- SeOCl2 (P21/m): rVV10 (remark: without LO-TO splitting) highest Γ-point phonon frequency 907 cm-1
- BaSiSe₃ (C2/m, monoclinic): HSE calculated Eg 3.1 eV
- defect chalcopyrite zinc selenogallate: GGA-PBEsol Hill shear modulus 26.30 GPa, Young's modulus E in the Hill approximation 65.50 GPa, elastic stiffness c11 63.55 GPa, elastic stiffness c12 30.08 GPa, elastic stiffness c13 33.05 GPa, elastic stiffness c33 67.06 GPa
- Si₂Se₃O (C2, monoclinic): GGA-PBEsol average high-frequency dielectric constant 5.545, isotropically averaged refractive index n(λ → ∞) 2.355
- ZnAlBiTe (R3m, rhombohedral): LC-ωPBE calculated Eg (direct) 5.146 eV
- CaSb₂SnO₆ (R3, rhombohedral): r²SCAN calculated Eg 3.8 eV
- MgZrIrGa (F4̄3m, cubic): GGA-PBEsol elastic stiffness c44 99.69 GPa, Poisson's ratio (Hill) 0.344
- VMo₆ (R3̄m, rhombohedral): HSE cell volume per atom 15 Å³ per atom
- WMoRh₂ (P4/mmm, tetragonal): GGA-PBEsol elastic stiffness c13 206.0 GPa, elastic stiffness c33 518.3 GPa, elastic stiffness c44 206.2 GPa, Poisson's ratio (Hill) 0.271, longitudinal wave velocity of the polycrystalline aggregate 6.168 km s⁻¹, transverse sound velocity vt of the polycrystalline aggregate 3.456 km s⁻¹
- Ti₂CoGe (F4̄3m, cubic): r²SCAN cell volume per atom 14 Å³ per atom
- ZrTi₂Nb₆ (Fmmm, orthorhombic): r²SCAN average distance d_avg from Zr to the 14 nearest atoms 3.107 Å
- Al₂BAs₃ (P3m1, trigonal), +1% uniaxial strain along [0001], other dimensions held: r²SCAN calculated Eg (direct) 0.695 eV
- SrCaAuSb (F4̄3m, cubic): N12-SX lowest optical-branch frequency at the BZ center (negative for an imaginary mode) 50.04 cm-1
- HfZrSnC (P6₃mc, hexagonal): GGA-PBEsol calculated Eg 0.0 eV
- Mg2Sc2Pt3 (R-3m): GGA-PBEsol (remark: without LO-TO splitting) highest Γ-point phonon frequency 303 cm-1
- CaSnF₆ (Fm3̄m, cubic), at 4 GPa: r²SCAN static dielectric constant 5
- WHfTiO₆ (P312, trigonal): RPA@r2SCAN (remark: doubtful: it includes the strain energy of another functional's geometry) formation enthalpy -2.8 eV/atom
- Ti3Mn2Fe (P4/mmm), +1.5% biaxial strain in the (001) plane: GGA-PBEsol lowest optical-branch frequency at the BZ center (negative for an imaginary mode) 105.8 cm-1
- K₂Li₄BiSb (Pmm2, orthorhombic): HSE longest center-to-vertex distance in the K coordination polyhedron 3.848 Å
- FeNi₂MgN (P4/mmm, tetragonal): SevenNet-l3i5 (machine-learned potential) cell volume per atom 11 Å³ per atom
- TiO (P-62m), -2.4% biaxial strain in the (10-10) plane: GGA-PBEsol lowest optical-branch frequency at the BZ center (negative for an imaginary mode) 259.5 cm-1
- Ca₂Zn₂Sb₂O (P6₃/mmc, hexagonal): PET-OMAD-S (machine-learned potential) (remark: without LO-TO splitting) highest Γ-point phonon frequency 523 cm-1
- ZrMoS2SeTe (P1): DFT-LDA DOS within ~0.4 eV of EF 0.616 states/eV per atom
- HfTiNi₆ (Cmmm, orthorhombic): vdW-DF formation enthalpy -0.4 eV/atom